DFT results

H diffusion along the coherent interface of Ir(111) with Ru(0001), coincidence lattice with 1:1 surface cells, θ = 0°, ε(Ru) = 0.5%, 0.5%; PBEsol (remark: the same calculation in r2SCAN missed its lab check; an idealized interface); energy of H in the substitutional position above its ground-state configuration there 1.36 eV
H transport along the coincidence interface of Mo(110) with TaN(0001) of WC type, Ta-terminated, 15:14 coincidence cell, rotation angle 0.4°, TaN strained by 1.4% and -0.7%; RPBE (remark: the same calculation in r2SCAN missed its lab check; an idealized interface); energy of H in the substitutional position above its ground-state configuration there 2.30 eV; relative energy of interstitial H, referenced to the most stable H state there 0.00 eV